Q: What does r2SCAN give for BaRh2Ge4S6 in Pbca, No. 61?
A: The E_form is -0.88 eV per atom.

Task: estimate the r2SCAN result for Al7C3N3 in P6_3mc, No. 186.
Answer: E_form -0.76 eV per atom

Q: What does r²SCAN+rVV10 give for Cu2HgSnS4 in I-4?
A: The E_form is -0.38 eV per atom.

Q: What does HSE06 give for Li2MgTiO4 in I-42m, No. 121?
A: The E_form is -2.71 eV per atom.

Q: What does HSE06 give for GaAlSb2 in P-4m2, No. 115?
A: The E_form is -0.27 eV per atom.

Q: What does r2SCAN give for CeHf3O8 in P1, No. 1?
A: The E_form is -3.72 eV per atom.

Task: estimate the r²SCAN+rVV10 result for Ca2Bi10O17 in P1.
Answer: E_form -1.59 eV per atom

Task: estimate the r2SCAN result for NaTi2Cl6 in P-31m, No. 162.
Answer: E_form -1.95 eV per atom

Task: estimate the r²SCAN+rVV10 result for LaBi3Se6 in P21/m.
Answer: E_form -0.89 eV per atom

Task: estimate the r2SCAN result for Tb2FeCo2 in Immm.
Answer: E_form -0.10 eV per atom

Q: What does HSE06 give for PmTiSbO6 in P312, No. 149?
A: The E_form is -2.67 eV per atom.

Q: What does r²SCAN+rVV10 give for VPt8 in I4/mmm?
A: The E_form is -0.29 eV per atom.

Q: What does HSE06 give for O3-NaScO2?
A: The E_form is -2.97 eV per atom.

Q: What does r2SCAN give for BaNi2Ge2 in I4/mmm, No. 139?
A: The E_form is -0.49 eV per atom.

Q: What does r²SCAN+rVV10 give for SrRhSn4 in Cmcm, No. 63?
A: The E_form is -0.51 eV per atom.

Q: What does r2SCAN give for Sc31IrAg32 in Im-3m, No. 229?
A: The E_form is -0.27 eV per atom.